Calculated properties

| formula | space group | system | theory | result |
|---|---|---|---|---|
| Pt5GaAs | P4/mmm, no. 123 | - | r2SCAN meta-GGA | formation energy per atom -0.4 eV atom⁻¹ |
| Re2MoTe6 | C2/m, no. 12 | - | r2SCAN+rVV10 | mean density of states in a window of roughly ±0.2 eV centred on EF 0.604 states/eV per atom |
| KFeO3 | R-3, no. 148 | - | r2SCAN meta-GGA | magnetic moment 0.0 μB per atom |
| MnRh2Ga | Fm-3m | spins tetrahedral | DFT (PBEsol) | average distance from each atom to its closest neighbor 2.585 Å |
| ordered Ba0.5Sr0.5AuSCl | P4mm, no. 99 | - | r2SCAN meta-GGA | mass density 6.375 g/cm3; average distance from each atom to its closest neighbor 2.758 Å; a-axis lattice constant 4.621 Å; c lattice constant 9.197 Å; mean Cl-site bond distance (CN = 8) 3.130 Å |
| CsKHgPb | Ama2, no. 40 | - | HSE06 hybrid DFT | calculated bandgap 0.6 eV |
| BaAgGa3 | I4mm | +3.38% shear strain between [001] and [100] | AM05 | mean density of states in a window of roughly ±0.2 eV centred on EF 0.417 states/eV per atom |
| ordered W0.5Mo0.5S0.25Te1.75 | P3m1, no. 156 | - | rev-vdW-DF2 | formation energy per atom -0.2 eV atom⁻¹ |